Ti3Ga5 [Pmmm] by DFT-r2SCAN → magnetization M 0.0 μB per atom
thallium metavanadate [R-3] by r2SCAN+rVV10 → magnetization M 0.0 μB per atom
BaPt2O4 [P-1] by DFT-r2SCAN → magnetization M 0.0 μB per atom
Cs3Tl3WO6 [R3] by DFT-r2SCAN → magnetization M 0.0 μB per atom
CaTh2N2F4 [I4/mmm] by DFT-r2SCAN → magnetization M 0.0 μB per atom
RbPd2Se3 [R-3m] by r2SCAN+rVV10 → magnetization M 0.0 μB per atom
MnSbS2Br [C2/m] by r2SCAN+rVV10 → magnetization M 0.0 μB per atom
aluminum vanadate [C2/m] by r2SCAN+rVV10 → magnetization M 0.0 μB per atom
CuScOSe [P4/nmm] by DFT (LDA) → magnetization M 0.0 μB per atom
CuHgSeCl [Pbam] by r2SCAN+D4 → magnetization M 0.0 μB per atom
Ca2RhH7 [Cmmm] by DFT-r2SCAN → magnetization M 0.0 μB per atom
Tc4CoAl2Ge [P4/mmm] by DFT-r2SCAN (remark: the magnetic order is undecided) → magnetization M 0.0 μB per atom